Simulation summary

Within HSE06, a Ga vacancy with added H near the interface of Al2O3 on As-terminated In0.5Ga0.5As(001) (5.4 Å into the In0.5Ga0.5As from interface 1, the upper As-terminated (001) face of In0.5Ga0.5As against Al2O3) (remark: one site in one model; the defect moves or rebonds away from this site; includes a wider rearrangement of the stack; not checked against measurements) is found to have an Eb (>0 bound) vs. interstitial H at 9.1 Å in In₀.₅Ga₀.₅As, EF = E_VBM(In₀.₅Ga₀.₅As) of 0.45 eV and a binding energy (bound if positive) versus interstitial H at a depth of 9.1 Å in In₀.₅Ga₀.₅As, Fermi energy at mid-gap of In₀.₅Ga₀.₅As of 0.65 eV.